Calculated properties

With RPBE//rev-vdW-DF2, we obtain for the reaction Al(EtCp)Cl* → Al(EtCp)* + Cl* on Al/Co-terminated CoAl(110) (remark: the barrier may be too low, as DFT didn't follow the whole path) an activation barrier from the adsorbed reactant of 1.20 eV.

Calculations on the Hᵢ-Hᵢ associate in A-type La₂O₃ (charge-state-specific ground-state geometry) with HSE06 (remark: not checked against measurements) yield a transition level above valence band (+2/0) of 3.16 eV, a pressure coefficient of the transition level's height above the valence band (+2/0) of -48 meV/GPa and a pressure coefficient of the transition level's depth below the conduction band (+2/0) of 53 meV/GPa.

Calculations on the ligand transfer F* + BCl3 → Cl* + BFCl2, which hands Cl to a top Zr atom (originally bonded to 5 F and 3 O; already with 2 Cl in place of as many F) on fluorinated monoclinic ZrO₂(-111) surface at a F coverage of 18.0 nm⁻² (1.33 nm² slab cell) with RPBE//r²SCAN+rVV10 (remark: r2SCAN+rVV10 missed its lab check on barriers; a surface atom is also pulled from its site; the starting surface has a lower form; the surface is metastable, as it has a lower form) yield an activation barrier (from the adsorbed state) of 0.45 eV, a transition-state energy (relative to the separated reactants) of 0.82 eV, a reverse barrier (from the adsorbed products) of 1.19 eV and an overall barrier (largest rise from any state to a later one, desorption included) of 0.82 eV.

Calculations on the reaction [C5H4N]* + MoO2Cl2 → Cl* + [C5H4N]MoO2Cl* at a full inhibitor layer of pyridine (bound by pyridine → C5H4N* + ½ H2; 4.5 per nm²) on bare TiN(100) surface (in-plane cell area 1.78 nm²) with r²SCAN+rVV10 (remark: not checked against measurements) yield a reaction energy (from the separated reactants to the adsorbed products) of 0.30 eV.